{"compound": "Pd7Cu2", "space_group": "P-31m", "system": "zinc dopant on a copper site, Zn doping level: 25%", "method": "r2SCAN", "density of states within about 0.4 eV of the Fermi level [states/eV per atom]": 1.108}
{"compound": "Mg4Zn3", "space_group": "R-3", "method": "PBEsol", "density of states within about 0.4 eV of the Fermi level [states/eV per atom]": 0.314}
{"compound": "K2NbSnO6", "space_group": "Fm-3m", "system": "lead dopant on a tin site, substituted fraction x = 1/4", "method": "PBEsol", "density of states within about 0.4 eV of the Fermi level [states/eV per atom]": 0.517}
{"compound": "Mg3Hf2", "space_group": "R-3m", "method": "rVV10", "density of states within about 0.4 eV of the Fermi level [states/eV per atom]": 0.661}
{"compound": "Yb3Pt4", "space_group": "R-3", "system": "neutral Pt vacancy (site 2 of 3), 28-atom cell", "method": "PBEsol", "remark": "doubtful: the average over energy may be far from the value at the Fermi level itself, and can even change the other way", "density of states within about 0.4 eV of the Fermi level [states/eV per atom]": 6.861}
{"compound": "Ca3Cu4", "space_group": "R-3", "system": "neutral nitrogen in an interstitial position, supercell size: 28 atoms", "method": "r2SCAN", "density of states within about 0.4 eV of the Fermi level [states/eV per atom]": 0.425}
{"compound": "Sc4RhPd2Ga", "space_group": "R-3m", "system": "Al substituting for Ga, 1 in 4", "method": "r2SCAN+SOC", "density of states within about 0.4 eV of the Fermi level [states/eV per atom]": 0.561}
{"compound": "Ca4PtBiO", "space_group": "I4mm", "system": "sulfur dopant on an oxygen site, substituted fraction x = 1/5", "method": "HSE06", "density of states within about 0.4 eV of the Fermi level [states/eV per atom]": 0.278}
{"compound": "Ti3Se4", "space_group": "P63/m", "system": "hafnium dopant on a titanium site, substituted fraction x = 1/12", "method": "PBEsol", "remark": "doubtful: the average over energy may be far from the value at the Fermi level itself, and can even change the other way", "density of states within about 0.4 eV of the Fermi level [states/eV per atom]": 0.552}
{"compound": "HfZr5TiN7", "space_group": "Cm", "system": "chlorine dopant on a nitrogen site (site 2 of 7), substituted fraction x = 1/21", "method": "r2SCAN+SOC", "density of states within about 0.4 eV of the Fermi level [states/eV per atom]": 0.349}
{"compound": "Ir2CoPt", "space_group": "P4mm", "system": "palladium dopant on a cobalt site, substituted fraction x = 1/8", "method": "TASK", "density of states within about 0.4 eV of the Fermi level [states/eV per atom]": 0.998, "spin polarisation near the Fermi level [%]": -18.64, "net spin moment of the cell [μB]": 15.02, "largest spin moment on one atom [μB]": 2.191}
{"compound": "BaFeNiP2", "space_group": "Imm2", "system": "potassium dopant on a barium site, substituted fraction x = 1/6", "method": "r2SCAN", "density of states within about 0.4 eV of the Fermi level [states/eV per atom]": 0.499, "net spin moment of the cell [μB]": 0.001, "largest spin moment on one atom [μB]": 2.367}